Computed values

PET-OMat-S+D3(BJ) (machine-learned potential) predicts that CdI2-type HfS₂ has a volume of 21.5 Å³/atom.